Computed values

At the DLPNO-CCSD(T)/CBS//B3LYP-D4 plus ωB97M-V/SMD solvation level, Si-Si scission by NH3(aq) (Si model cluster: Si(SiH3)(OH)2-SiH3) (associative pathway, 3 additional explicit waters, etchant concentration 1 mol/L) (remark: this method missed its lab check; the change with temperature is unreliable) shows a log10 of the Eyring rate per bond in s⁻¹ (80 °C, 1 mol/L of etchant) of -3.7.
According to r²SCAN on r²SCAN+rVV10 geometries, one HCl molecule in amorphous Si36F8O68 representing fluorosilicate glass (SiOF) with 7 at.% F (most stable location in one simulation box, center-to-nearest-atom distance in undisturbed glass: 3.05 Å, shortest contact: H···O 2.02 Å) (remark: not checked against measurements; the glass is a bond-switching model) has a solution energy (from the free gas, negative if bound) of -0.16 eV.
At the PBEsol on rescaled r²SCAN geometries (VASP) level, Si on Sb's site at the intrinsic stacking fault on (111) in AlSb in F-43m (charge -1) (remark: not checked against measurements; uncertain by about 0.005 eV from the potential step across the fault) shows a segregation energy (on the site nearest the fault plane, negative if bound, from the side of the polar fault on which the guest's energy is lower) of 0.032 eV and a segregation energy (on the lowest site near the fault, negative if bound, from the side of the polar fault on which the guest's energy is lower) of 0.009 eV.
At the optB88-vdW on rev-vdW-DF2 geometries level, an ordered monolayer of the thiol C12H26S (R-SH → RS* + ½ H2, R = dodecyl) on (100) face of bare copper (remark: not checked against measurements; without the metal adatoms that real thiolates bind; a small difference, which magnifies errors) shows a reaction energy per added molecule (on going from 3.94 to 4.51 per nm², negative if favourable) of -2.3 eV and a reaction energy per added molecule (on going from 4.51 to 5.26 per nm², negative if favourable) of -2.7 eV.
According to B2GP-PLYP-D3(BJ)//ωB97X-D3(BJ), the loss of H⁻ from InH2(OH) on gas-phase electron attachment to leave neutral InH(OH) (remark: not checked against measurements) has a thermochemical threshold energy at 0 K of 2.33 eV.
At the ωB97M-V without VV10//ωB97X-D3(BJ) level, gaseous SiH3(OAc) (name: (acetato)silane) shows a dipole moment of 1.83 D.
At the transition-state theory on optB88-vdW//r²SCAN+rVV10 level, MoO2Cl2 adsorbed on a full inhibitor layer of benzenethiol (bound by PhSH + OH* → C6H5S* + H2O; 2.7 per nm²), less one molecule per cell, on amorphous Al2O3 with 7.2 OH per nm² (1.11 nm² cell) (remark: not checked against measurements; one patch of a glass that a learned potential made; the slab has a lower form; with estimated vibrations) shows a Arrhenius activation energy of molecular desorption (400 °C) of 1.29 eV, a log10 of the rate constant of molecular desorption in s⁻¹ (250 °C) of 4.8, a log10 of the rate constant of molecular desorption in s⁻¹ (400 °C) of 7.6 and a log10 of the rate constant of molecular desorption in s⁻¹ (550 °C) of 9.4.
According to r²SCAN+rVV10, a single C adatom on bare GaN(10-10) (remark: the adatom is metastable, as it's lower once it enters or rearranges the surface) has a distance to the nearest N atom (at its lowest site) of 1.19 Å, a height above the clean surface's outermost atom (at its lowest site) of 1.04 Å, a Bader charge (at its lowest site) of 0.83 e and a magnitude of its Hirshfeld spin moment (at its lowest site) of 0.00 μB.
According to TASK on r²SCAN geometries, 4H-SiC (P63mc) with Ge on 6.25% of the Si sites (3.0×10²¹ cm⁻³) (periodic array of neutral dopants, site beside 4 C (hexagonal), at the undoped r2SCAN lattice, site symmetry 3m, no spin-orbit coupling) (remark: not checked against measurements; another form is close in energy, and other methods may prefer it) has a dopant scattering potential for electrons (rms matrix element times cell volume, between states 1.18 Å⁻¹ apart and 0.00 eV from the band edge) of 11 eV Å³.
At the r2SCAN meta-GGA level, a Zn atom (bonded to 4 O; 2.49 Å from the defect) at interstitial H (charge -1; as a hydroxyl; nearest metals Zn at 2.5 Å, Zn at 2.6 Å, In at 2.7 Å, In at 2.8 Å and Zn at 2.9 Å) in amorphous multicomponent oxide with In, Ga and Zn cations in a mole ratio of 1:1:4 (remark: such values missed their lab check; a learned potential made the glass; it may ionize in a larger cell; metals trap two of the electrons, and in HSE06 such forms are almost never as stable as charge +1) shows a quadrupole coupling C_Q of ⁶⁷Zn of 15.2 MHz and a field-gradient asymmetry η of 0.16.
According to RPBE//rev-vdW-DF2, OH adsorbed on Mo(110) precovered with 6.2 O per nm² (1.12 nm² cell) (remark: the same calculation in rev-vdW-DF2 missed its lab check on clean surfaces) has a formation energy (against H2O(g) and H2(g)) of -0.73 eV and a change in adsorption energy from the clean surface (positive if weaker) of 0.15 eV.
At the DD-RSH-CAM level, an aluminum interstitial defect in β-trisilicon tetranitride in P63/m (remark: a lower state may be missing; the guest may have taken a host atom's site; this method missed its lab check on levels) shows a zero phonon line (hole capture at charge 0) of 3.81 eV, a relaxation energy (hole capture at charge 0) of 1.09 eV, a mean phonon energy (hole capture at charge 0) of 54 meV, a lower bound on the Huang Rhys factor (hole capture at charge 0) of 20.4, a classical barrier to nonradiative capture (hole capture at charge 0) of 1.69 eV and an emission peak if radiative (hole capture at charge 0) of 2.72 eV.
At the PBE0-D3(BJ)/SMD//B3LYP-D4 level, the ZrF3-NHZr(OH)3 + HCl reaction in water (Zr–N cleavage, cluster model of an oxidized Zr nitride surface) (3 additional explicit water molecules, 1 M preassociated etchant, incoming ligand binds to the metal first) (remark: this method missed its lab check; the metal has fewer neighbors than in many solids, so may react far more easily than its film; the metal may hold too few waters; ωB97M-V's barriers on metals are below measured ones; forms with a further bridge, which can be much lower, were left out) shows a Gibbs energy barrier at 25 °C (largest rise from the reactants or any minimum reached first) of 58.0 kJ/mol and a log10 of the Eyring rate per bond in s⁻¹ (25 °C, 1 mol/L of preassociated etchant) of 2.6.
According to PBEsol ΔSCF on r²SCAN+rVV10 geometries, an O atom (bonded to C; one of 2 alike) of intact adsorbed CoCp(CO)2 on bare NiAl(110) (coverage 1.08 per nm²) (remark: its lab check passed, but had no case like this) has a core-level O 1s binding energy (from the Fermi level, calibrated to one measured line) of 531.38 eV.
At the PBEsol + Landauer transport level, interstitial carbon at an asymmetric 86° grain boundary in hexagonal close-packed ruthenium, boundary planes (8 -9 1 5)/(4 -3 -1 -15) (MLIP stability rank 53/84 (rank 1 most stable), solute coverage 0.97 atoms/nm²) (remark: the same calculation in r2SCAN missed its lab check on pure metals' clean boundaries) shows a specific resistance added to the clean boundary's of 0.018 fΩ m², a specific resistance of 0.833 fΩ m², a mean electron reflection probability (incident from the (8 -9 1 5) grain) of 54.7 %, a mean electron reflection probability (incident from the (4 -3 -1 -15) grain) of 60.5 % and a Landauer conductance per area of 0.6916 ×10¹⁵ S/m².
At the LC-ωPBE-D3(BJ)/SMD//B3LYP-D4 level, the aqueous cleavage of the Si-O bond of Si(CH3)2(OSi(CH3)3)-OSi(CH3)3 by acid hydrolysis with H3O⁺ (3 further explicit waters, etchant at 1 mol/L, direct path with no adduct) (remark: this method missed its lab check; the change with temperature is unreliable; the vibrations don't confirm a saddle; probably too high, as the hydronium must stay beside the bond) shows a log10 of the Eyring rate per bond in s⁻¹ (80 °C, 1 mol/L of etchant) of -2.2 and a log10 of the Eyring rate per bond in s⁻¹ (160 °C, 1 mol/L of etchant) of -1.2.
According to r²SCAN+rVV10, the reaction Ge2H6(g) → GeH3* + GeH3* (dissociative adsorption) at the two atoms of one dimer (bare Si and bare Si) on H-terminated Si0.5Ge0.5(001)-(2×1) apart from the reaction site, pseudomorphically strained to Si (−2.0%) (in-plane supercell area 2.36 nm²) (remark: one random arrangement of the alloy) has a length of the new Ge-Si bond in the product (shorter of two) of 2.37 Å and a length of the new Ge-Si bond in the product (longer of two) of 2.37 Å.
At the r²SCAN-D4//ωB97X-D3(BJ) level, the gas-phase dissociative electron attachment e⁻ + WOCl4(AsH3) → WCl4(AsH3)⁻ + O (remark: not checked against measurements) shows a thermochemical threshold energy at 0 K of 4.09 eV.
According to PBEsol on HSE06 geometries, a vacant silicon site neighboring carbon-site chlorine in 4H-carborundum (4H polytype, charge +2, spin 3/2, on the hexagonal site of Si and the quasi-cubic site of C, about Cs symmetry, nucleus: Si with 4 C at 1.84 to 1.89 Å, 1.84 Å from the atom with the most spin, mean of 4 alike) (remark: a state with opposed spins is lower; the ground state is unsure; the isotropic part lacks core polarization) has an isotropic ²⁹Si hyperfine coupling a of 8.23 MHz and an axial ²⁹Si hyperfine coupling b (A∥ = a + 2b) of 0.14 MHz.
According to binary-encounter-Bethe (BEB) theory on Hartree-Fock orbitals with an ωB97M-V threshold, gaseous WFCl (name: chlorofluorotungsten) (remark: not checked against measurements; its ionization threshold is unsure; Hartree-Fock's electronic state may differ from DFT's; a ground state's spin is unsure) has a peak total electron-impact ionization cross section of 8.47 Å² and an electron energy at the peak of the ionization cross section of 76 eV.
At the CCSD(T)//ωB97X-D3(BJ) level, the gas-phase dissociative ionization e⁻ + C2H6 → C2H5 + H⁺ + 2 e⁻ (parent molecule: ethane) shows a thermochemical threshold energy at 0 K of 17.88 eV.
At the r²SCAN+rVV10 on rev-vdW-DF2 geometries level, an ordered monolayer of the alcohol C8H18O (R-OH → RO* + ½ H2, R = octyl) on bare Co(0001) (3.81 molecules per nm², 1 per cell) (remark: not checked against measurements) shows a reaction energy per molecule (from the uncoated surface and the gas, negative if favourable) of -1.63 eV and a work function of the uncoated surface of 5.11 eV.
At the B3LYP-D4/C-PCM with 12 explicit outer waters level, [Ce(OH)4(H2O)2]⁰(aq) (octahedrally coordinated, singlet spin state) shows a mean bond length from Ce to hydroxide of 2.192 Å, a mean bond length from Ce to water of 2.610 Å, a mean number of hydrogen bonds donated to the outer waters of 7.5 and a mean number of hydrogen bonds accepted from the outer waters of 5.
According to GGA-PBEsol, CoSi2 in Fm-3m (fluorite-type structure, under a constant hydrostatic pressure of 8 GPa, in tension along [100], other stresses relaxed, stress and strain counted from the hydrostatic state) (remark: past the first instability in r2SCAN) has a true tensile stress (at 15% tensile strain) of 17.9 GPa, a true tensile stress (at 17.5% tensile strain) of 20.3 GPa, a true tensile stress (at 20% tensile strain) of 23.0 GPa, a true tensile stress (at 22.5% tensile strain) of 26.3 GPa, a true tensile stress (at 25% tensile strain) of 29.6 GPa and a true tensile stress (at 27.5% tensile strain) of 32.6 GPa.